wurtzite-derived Zn₂PN₃ was studied in r2SCAN, where its largest Pockels coefficient equals 0.87 pm/V, its largest n3r equals 9.79 pm/V and its largest n3r over the permittivity along the field equals 0.97 pm/V. Within r²SCAN and r²SCAN+rVV10, BeZn₃Te₄ [P-43m, #215] is found to have a largest Pockels coefficient of 2.86 pm/V, a largest n3r of 59.7 pm/V, a largest n3r over the permittivity along the field of 6.07 pm/V and a refractive index of 2.754. Within r²SCAN and r²SCAN+rVV10, NbOBr₂ [C2, #5] is found to have a largest Pockels coefficient of 40.0 pm/V, a largest n3r of 489 pm/V and a largest n3r over the permittivity along the field of 27.8 pm/V. Within r2SCAN, AlInZnS₄ [I-4, #82] is found to have a largest Pockels coefficient of 2.61 pm/V, a largest n3r of 30.2 pm/V and a largest n3r over the permittivity along the field of 3.60 pm/V. WSe2 [P-6m2] was studied in r²SCAN and r²SCAN+rVV10, where its largest Pockels coefficient equals 0.46 pm/V, its largest n3r equals 22.1 pm/V and its largest n3r over the permittivity along the field equals 1.77 pm/V. Within r²SCAN and r²SCAN+rVV10, InAsS₃ [Cmc2₁, #36] is found to have a largest Pockels coefficient of 27.4 pm/V, a largest n3r of 917 pm/V and a largest n3r over the permittivity along the field of 18.0 pm/V. SnCu₂BaSeS₃ [P1, #1] was studied in r²SCAN and r²SCAN+rVV10, where its largest Pockels coefficient equals 9.48 pm/V, its largest n3r equals 155 pm/V and its largest n3r over the permittivity along the field equals 15.7 pm/V. Within r2SCAN, 4H-SiC is found to have a largest Pockels coefficient of 0.30 pm/V, a largest n3r of 5.09 pm/V and a largest n3r over the permittivity along the field of 0.52 pm/V. Within r2SCAN, Ba₃Ge₆O₉N₄ [P3, #143] is found to have a largest Pockels coefficient of 0.95 pm/V, a largest n3r of 6.07 pm/V and a largest n3r over the permittivity along the field of 0.55 pm/V. SrZnOS [P63mc] was studied in r2SCAN, where its largest Pockels coefficient equals 2.99 pm/V, its largest n3r equals 23.0 pm/V and its largest n3r over the permittivity along the field equals 2.55 pm/V. Within r²SCAN and r²SCAN+rVV10, ZnSrBaP₂ [Cmc2₁, #36] is found to have a largest Pockels coefficient of 2.00 pm/V, a largest n3r of 52.4 pm/V and a largest n3r over the permittivity along the field of 2.82 pm/V. TiCa₅N₄F₂ [Amm2, #38] was studied in r2SCAN, where its largest Pockels coefficient equals 4.71 pm/V, its largest n3r equals 47.9 pm/V and its largest n3r over the permittivity along the field equals 4.14 pm/V. Within r²SCAN and r²SCAN+rVV10, InScBa₂S₅ [Cmc2₁, #36] is found to have a largest Pockels coefficient of 2.14 pm/V, a largest n3r of 28.9 pm/V and a largest n3r over the permittivity along the field of 2.19 pm/V. Ba₅P₂OS [Cmc2₁, #36] was studied in r²SCAN and r²SCAN+rVV10, where its largest Pockels coefficient equals 6.09 pm/V, its largest n3r equals 108 pm/V and its largest n3r over the permittivity along the field equals 5.10 pm/V. HoCsSiS₄ [P2₁2₁2₁, #19] was studied in r²SCAN and r²SCAN+rVV10, where its largest Pockels coefficient equals 0.70 pm/V, its largest n3r equals 6.07 pm/V and its largest n3r over the permittivity along the field equals 0.65 pm/V. Within r2SCAN, AlScCO [P6₃mc, #186] is found to have a largest Pockels coefficient of 7.05 pm/V, a largest n3r of 94.6 pm/V and a largest n3r over the permittivity along the field of 7.13 pm/V. Within r2SCAN, Li6Si2O7 [P-421m] is found to have a largest Pockels coefficient of 0.11 pm/V, a largest n3r of 0.45 pm/V and a largest n3r over the permittivity along the field of 0.06 pm/V. Within r²SCAN and r²SCAN+rVV10, MgCdZn2Te4 [I-42m] is found to have a largest Pockels coefficient of 4.15 pm/V, a largest n3r of 75.3 pm/V and a largest n3r over the permittivity along the field of 7.87 pm/V. Within r2SCAN, SrAl2O4 [P63] is found to have a largest Pockels coefficient of 0.64 pm/V, a largest n3r of 2.90 pm/V and a largest n3r over the permittivity along the field of 0.29 pm/V. Al₃GaSb₄ [P-43m, #215] was studied in r²SCAN and r²SCAN+rVV10, where its largest Pockels coefficient equals 3.15 pm/V, its largest n3r equals 118 pm/V, its largest n3r over the permittivity along the field equals 9.49 pm/V and its refractive index equals 3.35. SnCu₂CaS₄ [I-42m, #121] was studied in r2SCAN, where its largest Pockels coefficient equals 4.99 pm/V, its largest n3r equals 95.2 pm/V and its largest n3r over the permittivity along the field equals 9.71 pm/V. Within r²SCAN and r²SCAN+rVV10, HfZrSeS5 [Pm] is found to have a largest Pockels coefficient of 7.16 pm/V, a largest n3r of 172 pm/V and a largest n3r over the permittivity along the field of 16.7 pm/V. CaBr₂·6H₂O [P321, #150] was studied in r²SCAN and r²SCAN+rVV10, where its largest Pockels coefficient equals 1.14 pm/V, its largest n3r equals 4.71 pm/V and its largest n3r over the permittivity along the field equals 0.87 pm/V. Within r²SCAN and r²SCAN+rVV10, In2Te3 [Cc] is found to have a largest Pockels coefficient of 21.5 pm/V, a largest n3r of 599 pm/V and a largest n3r over the permittivity along the field of 38.5 pm/V.